First-principles data

Calculations on Mo1 O8 Tl1 W2 in P3̄m1, no. 164 with r²SCAN+U yield a ΔE_f of -2.01 eV atom⁻¹.
With r²SCAN+rVV10, we obtain for K2LiSbBr6 in R-3 a ΔE_f of -1.40 eV atom⁻¹.
With r²SCAN, we obtain for Al3 Fe2 Zn1 in P4/mmm, no. 123 a ΔE_f of -0.13 eV atom⁻¹.
Calculations on Ba2 In1 Pd2 in C2/c, no. 15 with r²SCAN yield a ΔE_f of -0.66 eV atom⁻¹.
Calculations on Ca3 Hg1 I8 in R3̄m, no. 166 with r²SCAN+rVV10 yield a ΔE_f of -1.45 eV atom⁻¹.
Calculations on Ni1 O4 Ta1 in I4₁md, no. 109 with r²SCAN+U yield a ΔE_f of -2.21 eV atom⁻¹.
With r²SCAN+rVV10, we obtain for Al1 Ba2 Sb1 Te5 in Cmc2₁, no. 36 a ΔE_f of -1.15 eV atom⁻¹.
Calculations on Pd3 Sc1 Y2 in P3̄m1, no. 164 with r²SCAN yield a ΔE_f of -0.87 eV atom⁻¹.
With r²SCAN+U, we obtain for Br4 Cl2 Np1 Rb2 in C2/m, no. 12 a ΔE_f of -1.98 eV atom⁻¹.
Calculations on Ag1 Au15 In4 in P4/mmm, no. 123 with r²SCAN yield a ΔE_f of -0.10 eV atom⁻¹.
With r²SCAN+rVV10, we obtain for K3 Sb1 Te3 in P2₁3, no. 198 a ΔE_f of -0.93 eV atom⁻¹.
Calculations on Cu4 Se3 Te1 in Pmn2₁, no. 31 with r²SCAN yield a ΔE_f of -0.14 eV atom⁻¹.
Calculations on Lu1 O6 Rb3 Sb2 in P3̄m1, no. 164 with r²SCAN yield a ΔE_f of -2.14 eV atom⁻¹.
With r²SCAN, we obtain for K5 O6 Te1 in C2/m, no. 12 a ΔE_f of -1.49 eV atom⁻¹.
With r²SCAN+rVV10, we obtain for Ag1 Cs1 Ga2 I8 in P3̄, no. 147 a ΔE_f of -0.76 eV atom⁻¹.
With r²SCAN+rVV10, we obtain for Ba3 Te4 Y1 in Cmmm, no. 65 a ΔE_f of -1.93 eV atom⁻¹.